First-principles data

cubic perovskite BaTiO3 (-3% biaxial strain in the (001) plane) was studied in DFT (PBE) (remark: doubtful), where its orientationally averaged effective hole mass (harmonic average) equals 1.166 m₀. MnZnS2 in Cm, #8 was studied in PBEsol+U (remark: doubtful), where its orientationally averaged effective hole mass (harmonic average) equals 0.670 m₀. Within DFT (PBEsol), InAlPAs in Pmm2, #25 (+1.5% shear strain between [100] and [001]) is found to have an orientationally averaged effective hole mass (harmonic average) of 0.181 m₀, an E(ε) − E(0) of 0.768 meV atom⁻¹ and a shearing stress of 0.690 GPa. SrPbZr2O6 in P4/mmm (on the lattice of SrCaZr2O6) was studied in r2SCAN+rVV10 (remark: doubtful), where its orientationally averaged effective hole mass (harmonic average) equals 1.759 m₀. Within mBJ, Li2HfWS6 in R3, #146 is found to have an orientationally averaged effective hole mass (harmonic average) of 1.182 m₀. La2PbZrO6 in R32, #155 was studied in DFT (PBEsol), where its orientationally averaged effective hole mass (harmonic average) equals 2.094 m₀. In3AlGa2P6 in P31m, #157 (+2% biaxial strain in the (0001) plane) was studied in optB86b-vdW, where its orientationally averaged effective hole mass (harmonic average) equals 0.220 m₀. Within DFT (r2SCAN), Li2N2S3O3 in C2, #5 (+2% uniaxial strain along [100]) (remark: doubtful) is found to have an orientationally averaged effective hole mass (harmonic average) of 2.137 m₀. RbCdF3 in Pm-3m, #221 (-2.25% biaxial strain in the (110) plane, other dimensions held) was studied in DFT (PBE) (remark: doubtful), where its orientationally averaged effective hole mass (harmonic average) equals 0.973 m₀. cubic SrTiO3 in Pm-3m, #221 was studied in RPBE, where its orientationally averaged effective hole mass (harmonic average) equals 1.230 m₀. Cd5Se2Te3 in I-4m2, #119 (at 1 GPa) was studied in DFT (PBEsol), where its orientationally averaged effective hole mass (harmonic average) equals 0.149 m₀. ScGaN2 in P3m1, #156 was studied in DFT (PBE) (remark: doubtful), where its orientationally averaged effective hole mass (harmonic average) equals 2.518 m₀. Ta2O5 in Cmmm, #65 was studied in DFT (r2SCAN), where its orientationally averaged effective hole mass (harmonic average) equals 2.195 m₀. Within r2SCAN+rVV10, MgZn5O6 in C222 (-1.5% uniaxial strain along [001]) is found to have an orientationally averaged effective hole mass (harmonic average) of 0.646 m₀. RbNaH2O2 in Pm, #6 was studied in DFT (LDA) (remark: doubtful), where its orientationally averaged effective hole mass (harmonic average) equals 1.792 m₀. Within mBJ, CsLiZnF4 in P4/mmm, #123 (at 4 GPa) is found to have an orientationally averaged effective hole mass (harmonic average) of 1.868 m₀. TiSiO4 in C2, #5 was studied in DFT (PBE), where its orientationally averaged effective hole mass (harmonic average) equals 1.587 m₀. Within SCAN, KScZr2O6 in Pmm2, #25 is found to have an orientationally averaged effective hole mass (harmonic average) of 1.916 m₀. Na2Mg2CS in P4mm, #99 (+1.5% biaxial strain in the (001) plane) was studied in PW91, where its orientationally averaged effective hole mass (harmonic average) equals 0.872 m₀. HfPtS4 in P2/m, #10 was studied in DFT (PBE), where its orientationally averaged effective hole mass (harmonic average) equals 0.613 m₀. Within optB88-vdW, YScIn2N4 in Pmm2 is found to have an orientationally averaged effective hole mass (harmonic average) of 0.696 m₀. Within DFT (PBEsol), Mg2Zn3S5 in R3m, #160 (-1.5% biaxial strain in the (0001) plane) is found to have an orientationally averaged effective hole mass (harmonic average) of 0.514 m₀, an E(ε) − E(0) of 4.050 meV atom⁻¹ and a mean biaxial stress (tension positive) of -2.027 GPa. Within DFT (PBEsol), Pb4MgSnTe6 in P-3m1, #164 is found to have an orientationally averaged effective hole mass (harmonic average) of 0.123 m₀. PbZnO2 in P4/nmm, #129 (+1% biaxial strain in the (001) plane) was studied in DFT (LDA), where its orientationally averaged effective hole mass (harmonic average) equals 0.809 m₀.